compound & case & method & average Ir–O bond distance for coordinated carboxy groups [Å] & Ir–N(ligand amine) distance (mean) [Å] & average iridium–water bond length [Å] & number of H-bonds donated to outer-shell waters & n$_{HB}$ accepted from outer-shell waters \\
\hline
[Ir(C$_{2}$H$_{4}$NO$_{2}$)(H$_{2}$O)$_{4}$]²⁺(aq) & octahedral, singlet, ligand bound by 1 amine N and 1 carboxyl O; ligand, in any protonation state: glycinate & B3LYP-D4/C-PCM with 12 explicit outer waters & 2.034 & 2.056 & 2.087 & 10 & 3 \\